Computed values

Compound & Symmetry & Case & Theory & Remark & Result \\
\hline
Y3PO3 & C2/m & electrons & r2SCAN+SOC & - & Seebeck coefficient at room temperature and a carrier concentration of 1e+18 cm⁻³ -642 μV K⁻¹; Seebeck coefficient at room temperature and a carrier concentration of 1e+19 cm⁻³ -445 μV K⁻¹; Seebeck coefficient at room temperature and a carrier concentration of 1e+20 cm⁻³ -254 μV K⁻¹; Seebeck coefficient at room temperature and a carrier concentration of 1e+21 cm⁻³ -107 μV K⁻¹ \\
ordered Hg0.5Zn0.5Te & No. 122 & hole transport & HSE06+SOC & - & Seebeck coefficient at room temperature and a carrier concentration of 1e+18 cm⁻³ 440 μV K⁻¹; Seebeck coefficient at room temperature and a carrier concentration of 1e+19 cm⁻³ 248 μV K⁻¹; Seebeck coefficient at room temperature and a carrier concentration of 1e+20 cm⁻³ 91 μV K⁻¹; Seebeck coefficient at room temperature and a carrier concentration of 1e+21 cm⁻³ 25 μV K⁻¹ \\
Cu2ZnSiTe2S2 & C2 & holes & HSE06+SOC & - & Seebeck coefficient at room temperature and a carrier concentration of 1e+18 cm⁻³ 447 μV K⁻¹; Seebeck coefficient at room temperature and a carrier concentration of 1e+19 cm⁻³ 263 μV K⁻¹; Seebeck coefficient at room temperature and a carrier concentration of 1e+20 cm⁻³ 135 μV K⁻¹; Seebeck coefficient at room temperature and a carrier concentration of 1e+21 cm⁻³ 79 μV K⁻¹ \\
In3TlS5 & No. 12 & conduction electrons & HSE06+SOC & - & Seebeck coefficient at room temperature and a carrier concentration of 1e+18 cm⁻³ -490 μV K⁻¹; Seebeck coefficient at room temperature and a carrier concentration of 1e+19 cm⁻³ -298 μV K⁻¹; Seebeck coefficient at room temperature and a carrier concentration of 1e+20 cm⁻³ -142 μV K⁻¹; Seebeck coefficient at room temperature and a carrier concentration of 1e+21 cm⁻³ -53 μV K⁻¹ \\
defect chalcopyrite zinc aluminum telluride & - & hole transport & HSE06+SOC & - & Seebeck coefficient at room temperature and a carrier concentration of 1e+18 cm⁻³ 483 μV K⁻¹; Seebeck coefficient at room temperature and a carrier concentration of 1e+19 cm⁻³ 293 μV K⁻¹; Seebeck coefficient at room temperature and a carrier concentration of 1e+20 cm⁻³ 130 μV K⁻¹; Seebeck coefficient at room temperature and a carrier concentration of 1e+21 cm⁻³ 40 μV K⁻¹ \\
PbAgPr & No. 186 & hole transport & HSE06 hybrid DFT & - & Seebeck coefficient at room temperature and a carrier concentration of 1e+18 cm⁻³ -16 μV K⁻¹; Seebeck coefficient at room temperature and a carrier concentration of 1e+19 cm⁻³ -16 μV K⁻¹; Seebeck coefficient at room temperature and a carrier concentration of 1e+20 cm⁻³ -15 μV K⁻¹; Seebeck coefficient at room temperature and a carrier concentration of 1e+21 cm⁻³ 8 μV K⁻¹ \\
NaCl-type yttrium monoantimonide & - & conduction electrons & r2SCAN+SOC & The undoped crystal's own electrons and holes change the coefficient by 10 μV/K or more up to 10²⁰ per cm³ at 300 K, up to 10²¹ at 600 K and up to 10²¹ at 900 K, and the second set's often at heavier doping and lower temperature too. Those values hang on the overlap, and on giving electrons and holes the same relaxation time. r2SCAN can close a real gap. HSE06 gives these bands no gap & Seebeck coefficient at room temperature and a carrier concentration of 1e+18 cm⁻³ -8 μV K⁻¹; Seebeck coefficient at room temperature and a carrier concentration of 1e+19 cm⁻³ -8 μV K⁻¹; Seebeck coefficient at room temperature and a carrier concentration of 1e+20 cm⁻³ -9 μV K⁻¹; Seebeck coefficient at room temperature and a carrier concentration of 1e+21 cm⁻³ -11 μV K⁻¹ \\
lithium decahydrodecaborate & No. 181 & conduction electrons & HSE06+SOC & - & Seebeck coefficient at room temperature and a carrier concentration of 1e+18 cm⁻³ -631 μV K⁻¹; Seebeck coefficient at room temperature and a carrier concentration of 1e+19 cm⁻³ -433 μV K⁻¹; Seebeck coefficient at room temperature and a carrier concentration of 1e+20 cm⁻³ -237 μV K⁻¹; Seebeck coefficient at room temperature and a carrier concentration of 1e+21 cm⁻³ -65 μV K⁻¹ \\
CaGa2SnO6 & R-3 & electrons & r2SCAN+SOC & - & Seebeck coefficient at room temperature and a carrier concentration of 1e+18 cm⁻³ -365 μV K⁻¹; Seebeck coefficient at room temperature and a carrier concentration of 1e+19 cm⁻³ -178 μV K⁻¹; Seebeck coefficient at room temperature and a carrier concentration of 1e+20 cm⁻³ -52 μV K⁻¹ \\
CsTh2P3O12 & No. 15 & hole transport & HSE06+SOC & - & Seebeck coefficient at room temperature and a carrier concentration of 1e+18 cm⁻³ 665 μV K⁻¹; Seebeck coefficient at room temperature and a carrier concentration of 1e+19 cm⁻³ 467 μV K⁻¹; Seebeck coefficient at room temperature and a carrier concentration of 1e+20 cm⁻³ 270 μV K⁻¹; Seebeck coefficient at room temperature and a carrier concentration of 1e+21 cm⁻³ 89 μV K⁻¹ \\
Hf3Sr4O10 & No. 139 & conduction electrons & HSE06+SOC & - & Seebeck coefficient at room temperature and a carrier concentration of 1e+18 cm⁻³ -453 μV K⁻¹; Seebeck coefficient at room temperature and a carrier concentration of 1e+19 cm⁻³ -257 μV K⁻¹; Seebeck coefficient at room temperature and a carrier concentration of 1e+20 cm⁻³ -87 μV K⁻¹; Seebeck coefficient at room temperature and a carrier concentration of 1e+21 cm⁻³ -32 μV K⁻¹ \\
lithium boronitride & No. 14 & hole transport & HSE06+SOC & - & Seebeck coefficient at room temperature and a carrier concentration of 1e+18 cm⁻³ 642 μV K⁻¹; Seebeck coefficient at room temperature and a carrier concentration of 1e+19 cm⁻³ 444 μV K⁻¹; Seebeck coefficient at room temperature and a carrier concentration of 1e+20 cm⁻³ 249 μV K⁻¹; Seebeck coefficient at room temperature and a carrier concentration of 1e+21 cm⁻³ 80 μV K⁻¹ \\
ordered Ba0.5Sr0.5Te & No. 166 & hole transport & HSE06+SOC & - & Seebeck coefficient at room temperature and a carrier concentration of 1e+18 cm⁻³ 460 μV K⁻¹; Seebeck coefficient at room temperature and a carrier concentration of 1e+19 cm⁻³ 268 μV K⁻¹; Seebeck coefficient at room temperature and a carrier concentration of 1e+20 cm⁻³ 107 μV K⁻¹; Seebeck coefficient at room temperature and a carrier concentration of 1e+21 cm⁻³ 30 μV K⁻¹ \\
hexagonal gallium mononitride & - & hole transport & HSE06+SOC & - & Seebeck coefficient at room temperature and a carrier concentration of 1e+18 cm⁻³ 615 μV K⁻¹; Seebeck coefficient at room temperature and a carrier concentration of 1e+19 cm⁻³ 418 μV K⁻¹; Seebeck coefficient at room temperature and a carrier concentration of 1e+20 cm⁻³ 229 μV K⁻¹; Seebeck coefficient at room temperature and a carrier concentration of 1e+21 cm⁻³ 78 μV K⁻¹ \\
ordered Ba1.5Ca0.5Ge & No. 72 & hole transport & HSE06+SOC & - & Seebeck coefficient at room temperature and a carrier concentration of 1e+18 cm⁻³ 398 μV K⁻¹; Seebeck coefficient at room temperature and a carrier concentration of 1e+19 cm⁻³ 215 μV K⁻¹; Seebeck coefficient at room temperature and a carrier concentration of 1e+20 cm⁻³ 97 μV K⁻¹; Seebeck coefficient at room temperature and a carrier concentration of 1e+21 cm⁻³ 30 μV K⁻¹ \\
half-Heusler titanium cobalt antimonide & - & conduction electrons & r2SCAN+SOC & The undoped crystal's own electrons and holes change the coefficient by 10 μV/K or more up to 10¹⁹ per cm³ at 900 K, and the second set's often at heavier doping and lower temperature too. Those values hang on the gap, and on giving electrons and holes the same relaxation time. HSE06 gives these bands a gap of 1.40 eV & Seebeck coefficient at room temperature and a carrier concentration of 1e+18 cm⁻³ -685 μV K⁻¹; Seebeck coefficient at room temperature and a carrier concentration of 1e+19 cm⁻³ -487 μV K⁻¹; Seebeck coefficient at room temperature and a carrier concentration of 1e+20 cm⁻³ -291 μV K⁻¹; Seebeck coefficient at room temperature and a carrier concentration of 1e+21 cm⁻³ -116 μV K⁻¹ \\
orthorhombic black elemental phosphorus & - & conduction electrons & HSE06+SOC & - & Seebeck coefficient at room temperature and a carrier concentration of 1e+18 cm⁻³ -340 μV K⁻¹; Seebeck coefficient at room temperature and a carrier concentration of 1e+19 cm⁻³ -164 μV K⁻¹; Seebeck coefficient at room temperature and a carrier concentration of 1e+20 cm⁻³ -94 μV K⁻¹; Seebeck coefficient at room temperature and a carrier concentration of 1e+21 cm⁻³ -41 μV K⁻¹ \\
La4N2Te2S & No. 12 & conduction electrons & r2SCAN+SOC & The undoped crystal's own electrons and holes change the coefficient by 10 μV/K or more up to 10¹⁹ per cm³ at 900 K, and the second set's often at heavier doping and lower temperature too. Those values hang on the gap, and on giving electrons and holes the same relaxation time. r2SCAN usually makes a gap too narrow. HSE06 gives these bands a gap of 1.10 eV & Seebeck coefficient at room temperature and a carrier concentration of 1e+18 cm⁻³ -541 μV K⁻¹; Seebeck coefficient at room temperature and a carrier concentration of 1e+19 cm⁻³ -344 μV K⁻¹; Seebeck coefficient at room temperature and a carrier concentration of 1e+20 cm⁻³ -157 μV K⁻¹; Seebeck coefficient at room temperature and a carrier concentration of 1e+21 cm⁻³ -29 μV K⁻¹ \\
mercury titanate & No. 167 & hole transport & HSE06+SOC & - & Seebeck coefficient at room temperature and a carrier concentration of 1e+18 cm⁻³ 632 μV K⁻¹; Seebeck coefficient at room temperature and a carrier concentration of 1e+19 cm⁻³ 435 μV K⁻¹; Seebeck coefficient at room temperature and a carrier concentration of 1e+20 cm⁻³ 242 μV K⁻¹; Seebeck coefficient at room temperature and a carrier concentration of 1e+21 cm⁻³ 97 μV K⁻¹ \\
CaF2 & Pnma & holes & r2SCAN+SOC & The holes are so heavy that they may hop rather than move in bands, which the calculation assumes & Seebeck coefficient at room temperature and a carrier concentration of 1e+18 cm⁻³ 758 μV K⁻¹; Seebeck coefficient at room temperature and a carrier concentration of 1e+19 cm⁻³ 560 μV K⁻¹; Seebeck coefficient at room temperature and a carrier concentration of 1e+20 cm⁻³ 368 μV K⁻¹; Seebeck coefficient at room temperature and a carrier concentration of 1e+21 cm⁻³ 204 μV K⁻¹ \\
tetragonal LaVO4 & I41/amd & holes & r2SCAN+SOC & - & Seebeck coefficient at room temperature and a carrier concentration of 1e+18 cm⁻³ 754 μV K⁻¹; Seebeck coefficient at room temperature and a carrier concentration of 1e+19 cm⁻³ 556 μV K⁻¹; Seebeck coefficient at room temperature and a carrier concentration of 1e+20 cm⁻³ 359 μV K⁻¹; Seebeck coefficient at room temperature and a carrier concentration of 1e+21 cm⁻³ 168 μV K⁻¹ \\
B1 calcium polonide & - & hole transport & r2SCAN+SOC & The undoped crystal's own electrons and holes change the coefficient by 10 μV/K or more up to 10¹⁸ per cm³ at 900 K, and the second set's often at heavier doping and lower temperature too. Those values hang on the gap, and on giving electrons and holes the same relaxation time. r2SCAN usually makes a gap too narrow. HSE06 gives these bands a gap of 1.21 eV & Seebeck coefficient at room temperature and a carrier concentration of 1e+18 cm⁻³ 400 μV K⁻¹; Seebeck coefficient at room temperature and a carrier concentration of 1e+19 cm⁻³ 210 μV K⁻¹; Seebeck coefficient at room temperature and a carrier concentration of 1e+20 cm⁻³ 69 μV K⁻¹ \\
SnAlSe2 & No. 140 & hole transport & r2SCAN+SOC & The undoped crystal's own electrons and holes change the coefficient by 10 μV/K or more up to 10²¹ per cm³ at 300 K, up to 10²¹ at 600 K and up to 10²¹ at 900 K, and the second set's often at heavier doping and lower temperature too. Those values, of which some even have their sign reversed, hang on the overlap, and on giving electrons and holes the same relaxation time. r2SCAN can close a real gap. HSE06 gives these bands no gap & Seebeck coefficient at room temperature and a carrier concentration of 1e+18 cm⁻³ -5 μV K⁻¹; Seebeck coefficient at room temperature and a carrier concentration of 1e+19 cm⁻³ -5 μV K⁻¹; Seebeck coefficient at room temperature and a carrier concentration of 1e+20 cm⁻³ -5 μV K⁻¹; Seebeck coefficient at room temperature and a carrier concentration of 1e+21 cm⁻³ -3 μV K⁻¹ \\
ErAgSn & P63mc & holes & r2SCAN+SOC & The undoped crystal's own electrons and holes change the coefficient by 10 μV/K or more up to 10²⁰ per cm³ at 300 K, up to 10²⁰ at 600 K and up to 10²¹ at 900 K, and the second set's often at heavier doping and lower temperature too. Those values, of which some even have their sign reversed, hang on the overlap, and on giving electrons and holes the same relaxation time. r2SCAN can close a real gap. In the DFT code and without spin-orbit coupling, HSE06 gives these bands no gap & Seebeck coefficient at room temperature and a carrier concentration of 1e+18 cm⁻³ -14 μV K⁻¹; Seebeck coefficient at room temperature and a carrier concentration of 1e+19 cm⁻³ -14 μV K⁻¹; Seebeck coefficient at room temperature and a carrier concentration of 1e+20 cm⁻³ -14 μV K⁻¹; Seebeck coefficient at room temperature and a carrier concentration of 1e+21 cm⁻³ 7 μV K⁻¹ \\